Simulation summary

Ta5In11 (space group P4mm, tetragonal) by GGA-PBEsol => average volume per atom 20.1 Å^3/atom
bromoform (CHBr3) (space group P6_3, hexagonal), at a pressure of 4.5 GPa by HSE06+D3 => computed VBM–CBM gap 4.69 eV
MgCd3S3Se (space group Pmmm, orthorhombic), -0.75% (100) biaxial strain by r²SCAN => average volume per atom 20.2 Å^3/atom
PuAl3 (space group Pm-3m, cubic), +3% (001) biaxial strain by rVV10 => average volume per atom 20.2 Å^3/atom
TiAgF6 (space group P-1, triclinic) by SCAN => net magnetic moment μ 0.12 Bohr magnetons per atom
Lu3CAs (space group Cmcm, orthorhombic), constrained to the Sc3CAs lattice by r²SCAN => mean density of states in a window of roughly ±0.2 eV centred on EF 0.611 states/eV per atom
Ge4SiC5 (space group R3m), at 2 GPa by GFN1-xTB (tight binding) => computed VBM–CBM gap 0.00 eV
Ti2Mn2Pd2AlGe (space group P-4m2) by HSE => computed VBM–CBM gap 0.00 eV